Computed values

InGa3AlP5 in R3m; DFT-r2SCAN; computed band-gap energy 1.53 eV
Pb2Si in #156; DFT-r2SCAN; volume per atom 33.7 Å³ per atom